Compound, Symmetry, Case, Theory, Remark, Result
Au8Ti, I4/mmm, "Pt atom occupying an Au lattice site (PtAu) (next to 11 Au and 1 Ti), on 1 of 24 sublattice sites", r2SCAN+SOC, -, density of states within about 0.4 eV of the Fermi energy 0.639 states/eV per atom
HfSe2TaTe2, P-1, -, DFT (r2SCAN), -, density of states within about 0.4 eV of the Fermi energy 0.441 states/eV per atom
D019 Fe3Ga, P63/mmc, "Mn atom occupying a Fe lattice site (MnFe), on 1 of 18 sublattice sites", DFT (r2SCAN), "doubtful: the cells may differ in a second way, such as a distortion that only some of them made, so their differences needn't come from the stated change", density of states within about 0.4 eV of the Fermi energy 0.583 states/eV per atom; near-E_F spin polarization -39.91 %; total spin moment per cell 46.25 Bohr magnetons
B4Ni, R-3m, "N atom occupying a B lattice site (NB) (7-fold site), on 1 of 52 sublattice sites", r2SCAN+SOC, -, density of states within about 0.4 eV of the Fermi energy 0.157 states/eV per atom
Nb2W2Ge3Si5, Pmm2, "Bi substituting for Ge (site 2 of 3), 1 in 6", DFT (PBEsol), -, density of states within about 0.4 eV of the Fermi energy 0.284 states/eV per atom
famatinite-type AsCu3Se4, -, "Sc atom occupying a Cu lattice site (ScCu) (site 1 of 2), on 1 of 12 sublattice sites", DFT (r2SCAN), -, density of states within about 0.4 eV of the Fermi energy 0.381 states/eV per atom
S5Se3Sn3W, Cm, "neutral Se vacancy (VSe) (site 2 of 3), 24 atoms per supercell", DFT (r2SCAN), -, density of states within about 0.4 eV of the Fermi energy 0.061 states/eV per atom
GaMgNiRu, F-43m, "neutral Ni-on-Ru antisite (NiRu), 32 atoms per supercell", hybrid DFT (HSE06), -, density of states within about 0.4 eV of the Fermi energy 0.270 states/eV per atom
Au6Cu2In, Immm, -, DFT (PBEsol), -, density of states within about 0.4 eV of the Fermi energy 0.310 states/eV per atom; maximum phonon frequency at Γ (simulation cell) 155.7 cm-1
C7Mo2Si5, R3m, "P atom occupying a Si lattice site (PSi) (site 4 of 5), with 20% phosphorus", WC, -, density of states within about 0.4 eV of the Fermi energy 0.280 states/eV per atom
Pd3Si4Sr2Zn, P-4m2, -, LAK, -, density of states within about 0.4 eV of the Fermi energy 0.390 states/eV per atom
CoPtSn8, C222, -, DFT (PBEsol), -, density of states within about 0.4 eV of the Fermi energy 0.435 states/eV per atom
HfZr9Ga6O2, C2/m, middle pair, DFT (r2SCAN), -, density of states within about 0.4 eV of the Fermi energy 0.539 states/eV per atom; pair binding energy (negative = bound) 0.006 eV
TeTi2, I4/mmm, "neutral Ti vacancy (VTi), 27 atoms per supercell", DFT (LDA), -, density of states within about 0.4 eV of the Fermi energy 0.958 states/eV per atom
Al5W, P6322, "vanadium atom occupying an Al lattice site (site 1 of 3), on 1 of 40 sublattice sites", mBEEF, -, density of states within about 0.4 eV of the Fermi energy 0.245 states/eV per atom
AsB2Ir5Mg2, P4/mbm, "neutral Mg-on-Ir antisite (MgIr) (14-fold site), 40 atoms per supercell", DFT (r2SCAN), -, density of states within about 0.4 eV of the Fermi energy 0.263 states/eV per atom
CuGaTe2, P3m1, "As atom occupying a Te lattice site (AsTe) (next to 3 Cu and 1 Ga), on 1 of 18 sublattice sites", DFT (r2SCAN), "doubtful: the average over energy may be far from the value at the Fermi level itself, and can even change the other way", density of states within about 0.4 eV of the Fermi energy 0.203 states/eV per atom
NbNi4Rh, F-43m, -, LAK, -, density of states within about 0.4 eV of the Fermi energy 1.014 states/eV per atom
MgAgF4, P21/c, -, rev-vdW-DF2, -, density of states within about 0.4 eV of the Fermi energy 0.315 states/eV per atom
S2Se2SnTa, P-1, -, r2SCAN+D3(BJ), -, density of states within about 0.4 eV of the Fermi energy 0.314 states/eV per atom
Ti4GaC2S, P-6m2, -, hybrid DFT (HSE06), -, density of states within about 0.4 eV of the Fermi energy 0.236 states/eV per atom
TiPd6Bi, P4/mmm, "neutral Ti-on-Bi antisite, 32-atom cell", hybrid DFT (HSE06), -, density of states within about 0.4 eV of the Fermi energy 0.310 states/eV per atom
As3Y5, P63/mcm, "Sc atom occupying an Y lattice site (ScY) (15-fold site), on 1 of 20 sublattice sites", SG4, -, density of states within about 0.4 eV of the Fermi energy 0.728 states/eV per atom
TlPdF3, Pm-3m, "neutral Tl vacancy, 40-atom cell", DFT (r2SCAN), -, density of states within about 0.4 eV of the Fermi energy 0.267 states/eV per atom